Computed values

Calculations on Ca$_4$P$_2$O(001) (I4/mmm) covered by Ni$_3$S$_2$(10$\bar{1}$1) (R32) with r2SCAN+rVV10 yield a shortest interfacial contact distance of 2.22 Å and an interface dipole of 1.48 eV. With r2SCAN+rVV10, we obtain for Fm-3m LaP(100) on P4mm PbTiO3(210) a shortest interfacial contact distance of 2.48 Å and an interface dipole of 0.10 eV.